Sn2CrBaF8 [P-1] by r2SCAN+U+rVV10 => sizes of spin moments (with spin-orbit coupling, Cr) 2.97 μB
SnCoTcHf [F-43m] by r2SCAN => sizes of spin moments (with spin-orbit coupling, Co) 0.67 μB